Relaxed structures from a DFT study of Cl on C's site next to Ga on Si's site in SiC (P63mc); 4H polytype

They can include metastable forms, forms that only their symmetry keeps from distorting, and reference structures, such as a clean host or a free molecule. Many lattices were held, and may come from another functional. Learned potentials proposed many of the starting structures, and made any amorphous part.

A supercell with the defect (47 C, 1 Cl, 1 Ga and 47 Si atoms, charge +1, net moment 1 μB), relaxed in r2SCAN:
96
Lattice="9.2337 5.3311 0 -9.2337 5.3311 0 0 5.3311 10.0772" pbc="T T T"
Si 1.541 2.668 0.003
Si -6.116 5.318 0.001
Si 3.039 5.318 0.002
Si -3.071 5.36 0.014
Si -0.006 5.36 0.013
Si -4.645 7.97 0.004
Si -1.539 7.993 0.007
Si 1.568 7.972 0.004
Si 4.613 7.998 0.003
Si 5.858 5.158 0.117
Si 0.294 10.492 0.116
Si -1.538 3.222 0.198
C -1.541 2.668 1.944
C 1.538 2.662 1.884
C -6.155 5.328 1.886
C -3.094 5.345 1.903
C 0.014 5.345 1.902
C 3.077 5.327 1.886
C 6.135 5.322 1.912
C -4.625 7.994 1.892
C -1.539 7.997 1.89
C 1.545 7.995 1.892
C 4.616 7.992 1.884
C 0.019 10.654 1.912
Si 0.012 1.785 2.531
Si -4.621 4.442 2.517
Si 1.544 4.442 2.517
Si -1.539 4.479 2.532
Si -6.156 7.099 2.526
Si -3.086 7.111 2.53
Si 0.009 7.112 2.53
Si 3.078 7.099 2.525
Si 6.144 7.116 2.532
Si -1.538 9.767 2.517
Si 4.587 4.424 2.552
Si 1.568 9.756 2.552
C 1.561 4.427 4.394
C -1.538 4.455 4.423
C -6.152 7.099 4.414
C -3.076 7.112 4.417
C -0.001 7.112 4.417
C 3.075 7.099 4.414
C 6.152 7.113 4.414
C -4.615 9.768 4.426
C -1.538 9.802 4.387
C 1.538 9.769 4.426
C 4.597 9.758 4.394
C 0.005 12.444 4.414
Si -3.112 5.315 5.011
Si 0.035 5.315 5.01
Si 3.082 5.326 5.041
Si -7.685 7.992 5.037
Si -4.616 7.99 5.043
Si -1.538 8.039 5.011
Si 1.539 7.991 5.043
Si 4.607 7.992 5.038
Si 7.695 8.008 5.033
Si -3.078 10.673 5.038
Si 0.001 10.674 5.038
Si 3.075 10.657 5.042
C 0.113 5.268 6.878
C -4.613 7.991 6.93
C 1.534 7.991 6.93
C 4.599 7.982 6.925
C -1.539 8.128 6.876
C 6.044 10.6 6.878
C -6.136 10.654 6.927
C -3.08 10.683 6.923
C 0.002 10.685 6.923
C 3.058 10.654 6.928
C -1.539 13.339 6.926
C 1.555 13.313 6.925
Ga -1.538 6.223 7.179
Si 1.56 6.207 7.532
Si -6.15 8.881 7.55
Si -3.08 8.909 7.533
Si 0.001 8.91 7.533
Si 3.069 8.88 7.55
Si 6.132 8.875 7.529
Si 4.595 11.538 7.532
Si -4.616 11.552 7.548
Si -1.54 11.565 7.547
Si 1.537 11.552 7.548
Si 0.022 14.206 7.529
C 1.565 6.219 9.443
C -6.15 8.882 9.45
C -3.119 8.909 9.432
C 0.042 8.912 9.43
C 3.07 8.881 9.45
C 6.14 8.859 9.445
C -4.615 11.554 9.447
C -1.539 11.575 9.442
C 1.536 11.557 9.448
C 4.589 11.551 9.443
C 0.014 14.192 9.445
Cl -1.544 6.234 9.533

A supercell with the defect (47 C, 1 Cl, 1 Ga and 47 Si atoms, charge +1, net moment 1 μB), relaxed in HSE06:
96
Lattice="9.2337 5.3311 0 -9.2337 5.3311 0 0 5.3311 10.0772" pbc="T T T"
Si -4.621 2.668 0.003
Si 1.542 2.669 0.002
Si -6.117 5.318 0.001
Si 3.04 5.319 0.002
Si -3.076 5.363 0.012
Si -0.001 5.363 0.01
Si -4.645 7.971 0.004
Si -1.539 7.992 0.007
Si 1.569 7.973 0.004
Si 5.852 5.153 0.12
Si 0.299 10.489 0.119
Si -1.537 3.208 0.193
C -1.541 2.672 1.943
C 1.539 2.662 1.884
C -6.156 5.328 1.886
C -3.091 5.343 1.901
C 0.012 5.344 1.9
C 3.077 5.327 1.886
C 6.134 5.323 1.914
C -4.625 7.994 1.892
C -1.539 7.998 1.89
C 1.545 7.995 1.892
C 4.615 7.992 1.884
C 0.02 10.654 1.914
Si 0.012 1.785 2.531
Si -4.621 4.442 2.516
Si 1.544 4.442 2.515
Si -1.539 4.479 2.537
Si -6.156 7.099 2.526
Si -3.086 7.11 2.529
Si 0.009 7.111 2.53
Si 3.077 7.099 2.525
Si 6.144 7.116 2.533
Si -1.538 9.768 2.517
Si 4.587 4.424 2.553
Si 1.569 9.756 2.553
C 1.561 4.427 4.392
C -1.538 4.456 4.425
C -6.152 7.098 4.414
C -3.076 7.111 4.417
C -0.001 7.111 4.417
C 3.075 7.099 4.414
C 6.152 7.113 4.415
C -4.615 9.768 4.427
C -1.538 9.803 4.387
C 1.538 9.769 4.427
C 4.597 9.758 4.393
C 0.005 12.445 4.414
Si -3.113 5.315 5.01
Si 0.037 5.315 5.009
Si 3.082 5.326 5.041
Si -7.685 7.992 5.037
Si -4.616 7.99 5.043
Si -1.538 8.04 5.01
Si 1.539 7.99 5.043
Si 4.607 7.992 5.037
Si 7.695 8.007 5.034
Si -3.078 10.673 5.037
Si 0.001 10.674 5.037
Si 3.075 10.657 5.041
C 0.112 5.268 6.878
C -4.612 7.991 6.931
C 1.534 7.991 6.93
C 4.599 7.982 6.924
C -1.539 8.128 6.877
C 6.044 10.6 6.879
C -6.136 10.654 6.927
C -3.08 10.684 6.923
C 0.002 10.686 6.923
C 3.058 10.654 6.927
C -1.539 13.339 6.927
C 1.556 13.314 6.924
Ga -1.539 6.222 7.174
Si 1.561 6.207 7.532
Si -6.15 8.881 7.55
Si -3.08 8.91 7.534
Si 0.001 8.912 7.533
Si 3.069 8.881 7.55
Si 6.132 8.874 7.529
Si 4.594 11.538 7.532
Si -4.617 11.552 7.547
Si -1.54 11.565 7.548
Si 1.537 11.553 7.548
Si 0.022 14.205 7.529
C 1.565 6.221 9.443
C -6.15 8.883 9.449
C -3.117 8.912 9.434
C 0.04 8.915 9.432
C 3.07 8.882 9.45
C 6.14 8.856 9.444
C -4.617 11.555 9.446
C -1.539 11.572 9.444
C 1.538 11.558 9.447
C 4.588 11.552 9.443
C 0.014 14.19 9.445
Cl -1.544 6.23 9.541

A supercell with the defect (47 C, 1 Cl, 1 Ga and 47 Si atoms, charge +1, net moment 1 μB), relaxed in PBEsol:
96
Lattice="9.2337 5.3311 0 -9.2337 5.3311 0 0 5.3311 10.0772" pbc="T T T"
Si 1.545 2.671 0.004
Si -6.123 5.318 0.003
Si 3.046 5.32 0.005
Si -3.083 5.369 0.008
Si 0.007 5.369 0.007
Si -4.644 7.977 0.006
Si -1.54 7.992 0.007
Si 1.569 7.979 0.006
Si 4.61 8.001 0.004
Si -1.536 3.09 0.147
Si 5.806 5.128 0.139
Si 0.337 10.471 0.135
C -1.541 2.683 1.93
C 1.54 2.663 1.884
C -6.154 5.331 1.888
C -3.084 5.34 1.895
C 0.004 5.341 1.894
C 3.074 5.331 1.889
C 6.139 5.329 1.924
C -4.624 7.993 1.893
C -1.54 8 1.891
C 1.542 7.994 1.893
C 4.614 7.994 1.885
C 0.016 10.66 1.922
Si 0.013 1.786 2.53
Si -4.62 4.443 2.514
Si 1.544 4.444 2.514
Si 4.587 4.427 2.548
Si -1.54 4.482 2.546
Si -6.154 7.1 2.528
Si -3.085 7.111 2.528
Si 0.006 7.112 2.529
Si 3.075 7.1 2.526
Si 6.143 7.118 2.533
Si -1.538 9.773 2.518
Si 1.568 9.758 2.548
C 1.56 4.429 4.392
C -1.537 4.454 4.426
C -6.153 7.101 4.416
C -3.075 7.111 4.417
C -0.001 7.111 4.417
C 3.076 7.101 4.415
C 6.153 7.115 4.414
C -4.615 9.769 4.426
C -1.537 9.802 4.389
C 1.539 9.769 4.426
C 4.598 9.76 4.392
C 0.003 12.447 4.413
Si -3.113 5.318 5.012
Si 0.036 5.317 5.012
Si 3.082 5.328 5.04
Si -7.685 7.994 5.037
Si -4.616 7.993 5.042
Si -1.538 8.038 5.01
Si 1.539 7.993 5.042
Si 4.608 7.995 5.037
Si 7.695 8.005 5.036
Si -3.078 10.673 5.036
Si 0.001 10.674 5.036
Si 3.075 10.659 5.041
C 0.109 5.271 6.881
C -4.611 7.994 6.931
C 1.533 7.994 6.931
C 4.599 7.985 6.924
C -1.539 8.124 6.881
C 6.048 10.603 6.883
C -6.137 10.657 6.925
C -3.08 10.686 6.923
C 0.002 10.687 6.922
C 3.059 10.656 6.926
C -1.539 13.337 6.927
C 1.555 13.316 6.924
Ga -1.539 6.223 7.18
Si 1.561 6.211 7.533
Si -6.15 8.884 7.549
Si -3.08 8.912 7.532
Si 0.002 8.914 7.531
Si 3.07 8.883 7.549
Si 6.134 8.874 7.53
Si 4.595 11.542 7.534
Si -4.618 11.554 7.546
Si -1.54 11.564 7.549
Si 1.538 11.555 7.547
Si 0.02 14.206 7.531
C 1.572 6.23 9.439
C 6.146 8.849 9.438
C -6.149 8.884 9.446
C -3.107 8.914 9.44
C 0.031 8.917 9.438
C 3.07 8.884 9.447
C -4.62 11.555 9.446
C -1.539 11.563 9.448
C 1.538 11.557 9.446
C 4.583 11.563 9.439
C 0.009 14.186 9.44
Cl -1.547 6.23 9.541

A supercell with the defect (47 C, 1 Cl, 1 Ga and 47 Si atoms, charge +1, net moment 1 μB), relaxed in RPBE:
96
Lattice="9.2337 5.3311 0 -9.2337 5.3311 0 0 5.3311 10.0772" pbc="T T T"
Si 1.545 2.671 0.004
Si -6.123 5.318 0.003
Si 3.046 5.32 0.005
Si -3.083 5.369 0.008
Si 0.006 5.368 0.007
Si -4.644 7.977 0.006
Si -1.54 7.992 0.007
Si 1.568 7.979 0.006
Si 4.61 8.001 0.004
Si 5.803 5.127 0.14
Si 0.338 10.47 0.135
Si -1.536 3.102 0.152
C -1.541 2.682 1.933
C 1.54 2.663 1.884
C -6.154 5.331 1.887
C -3.085 5.341 1.896
C 0.006 5.341 1.895
C 3.074 5.331 1.889
C 6.139 5.329 1.924
C -4.623 7.992 1.894
C -1.54 8 1.891
C 1.543 7.994 1.893
C 4.614 7.994 1.884
C 0.016 10.66 1.922
Si 0.013 1.786 2.531
Si -4.62 4.443 2.514
Si 1.544 4.443 2.514
Si 4.588 4.426 2.547
Si -1.539 4.482 2.545
Si -6.154 7.1 2.528
Si -3.085 7.111 2.528
Si 0.007 7.112 2.529
Si 3.075 7.1 2.526
Si 6.143 7.118 2.534
Si -1.538 9.773 2.518
Si 1.568 9.758 2.548
C 1.562 4.428 4.391
C -1.537 4.455 4.426
C -6.153 7.1 4.416
C -3.075 7.111 4.417
C -0.001 7.111 4.417
C 3.075 7.101 4.415
C 6.153 7.116 4.415
C -4.615 9.769 4.426
C -1.537 9.803 4.388
C 1.539 9.769 4.426
C 4.597 9.759 4.391
C 0.003 12.447 4.413
Si -3.114 5.316 5.011
Si 0.038 5.316 5.01
Si 3.083 5.327 5.04
Si -7.685 7.994 5.037
Si -4.616 7.992 5.042
Si -1.538 8.04 5.009
Si 1.538 7.992 5.041
Si 4.607 7.994 5.037
Si 7.695 8.005 5.036
Si -3.078 10.673 5.036
Si 0.002 10.674 5.036
Si 3.075 10.658 5.041
C 0.116 5.267 6.879
C -4.611 7.994 6.931
C 1.533 7.994 6.93
C 4.598 7.984 6.924
C -1.539 8.132 6.879
C 6.041 10.599 6.881
C -6.136 10.656 6.926
C -3.081 10.687 6.923
C 0.003 10.688 6.923
C 3.058 10.655 6.927
C -1.539 13.338 6.927
C 1.556 13.315 6.924
Ga -1.538 6.223 7.177
Si 1.562 6.21 7.532
Si -6.15 8.883 7.549
Si -3.081 8.914 7.532
Si 0.002 8.915 7.531
Si 3.07 8.883 7.55
Si 6.133 8.873 7.53
Si 4.593 11.542 7.533
Si -4.618 11.554 7.547
Si -1.54 11.564 7.549
Si 1.538 11.554 7.547
Si 0.022 14.204 7.531
C 1.572 6.231 9.438
C 6.147 8.849 9.438
C -6.149 8.884 9.446
C -3.109 8.913 9.439
C 0.032 8.916 9.437
C 3.07 8.884 9.447
C -4.619 11.555 9.446
C -1.539 11.564 9.448
C 1.538 11.557 9.446
C 4.583 11.564 9.438
C 0.008 14.186 9.44
Cl -1.546 6.231 9.548
